Computed values

| compound | system | theory | remark | ¹⁷O quadrupolar coupling constant C_Q [MHz] |
|---|---|---|---|---|
| amorphous InGaZnO4 of low density (5.24 g/cm³) | O atom (bonded to 1 In and 2 Ga at 1.87 to 2.20 Å), defect-free, quenched sample 5 | LAK on r2SCAN geometries | such values missed their lab check; a learned potential made the glass | 6.26 |